HSE06+BSE gives the lithium oxide LiO (space group C2/m) an exciton binding energy (lowest direct state) of 3.456 eV and a lowest dipole-allowed exciton energy of 4.151 eV.
HSE06+BSE gives Na2SnTeO6 (space group R3) an exciton binding energy (lowest direct state) of 0.864 eV and a refractive index n at 589 nm with electron-hole interaction of 1.909.